{"formula": "gaseous c-C5F8⁻", "case": "doublet, anion of: octafluorocyclopentene", "xc": "ωB97X-D3(BJ)", "zero-point energy [eV]": 1.374}
{"formula": "gaseous C2H5F", "case": "name: fluoroethane", "xc": "ωB97X-D3(BJ)", "zero-point energy [eV]": 1.862, "lowest normal-mode frequency (harmonic) [cm^-1]": 260, "highest ν_harm [cm^-1]": 3156}
{"formula": "gaseous Fe(allyl)⁻", "case": "quintet, anion of: (allyl)iron", "xc": "ωB97X-D3(BJ)", "zero-point energy [eV]": 1.835}
{"formula": "gaseous AlMe2(CH2tBu)", "case": "name: dimethyl(neopentyl)aluminium", "xc": "ωB97X-D3(BJ)", "zero-point energy [eV]": 6.014}
{"formula": "gaseous WCl5(OiPr)", "case": "name: pentachloro(isopropoxo)tungsten", "xc": "ωB97X-D3(BJ)", "zero-point energy [eV]": 2.893}
{"formula": "gaseous Ru(MeCp)", "case": "name: (methylcyclopentadienyl)ruthenium", "xc": "ωB97X-D3(BJ)", "zero-point energy [eV]": 3.015}
{"formula": "gaseous Mo(CO)4(OH2)", "case": "name: aquatetracarbonylmolybdenum", "xc": "ωB97X-D3(BJ)", "zero-point energy [eV]": 1.598}
{"formula": "gaseous TiCl4⁺", "case": "doublet, cation of: titanium tetrachloride", "xc": "ωB97X-D3(BJ)", "zero-point energy [eV]": 0.154, "lowest normal-mode frequency (harmonic) [cm^-1]": 84, "highest ν_harm [cm^-1]": 594}
{"formula": "gaseous GaMe2Cl⁻", "case": "doublet, anion of: chlorodimethylgallium", "xc": "ωB97X-D3(BJ)", "zero-point energy [eV]": 1.941}
{"formula": "gaseous Mo(EtCp)2H2⁻", "case": "doublet, anion of: bis(ethylcyclopentadienyl)dihydridomolybdenum", "xc": "ωB97X-D3(BJ)", "remark": "the ion is at best metastable", "zero-point energy [eV]": 8.024}
{"formula": "gaseous InMe(NCO)⁺", "case": "singlet, cation of: (isocyanato)(methyl)indium", "xc": "ωB97X-D3(BJ)", "zero-point energy [eV]": 1.356, "lowest normal-mode frequency (harmonic) [cm^-1]": 26, "highest ν_harm [cm^-1]": 3201}
{"formula": "gaseous Cr(PF3)2⁻", "case": "sextet, anion of: bis(trifluorophosphine)chromium", "xc": "ωB97X-D3(BJ)", "zero-point energy [eV]": 0.519}
{"formula": "gaseous iPrNH2⁺", "case": "doublet, cation of: isopropylamine", "xc": "ωB97X-D3(BJ)", "zero-point energy [eV]": 3.233}
{"formula": "gaseous HfCl4(PH3)", "case": "name: tetrachloro(phosphine)hafnium", "xc": "ωB97X-D3(BJ)", "zero-point energy [eV]": 0.881}
{"formula": "gaseous Mo(NtBu)F⁺", "case": "triplet, cation of: (tert-butylimido)fluoromolybdenum", "xc": "ωB97X-D3(BJ)", "zero-point energy [eV]": 3.514}
{"formula": "gaseous MoBr(CO)⁺", "case": "quintet, cation of: bromo(carbonyl)molybdenum", "xc": "ωB97X-D3(BJ)", "zero-point energy [eV]": 0.226}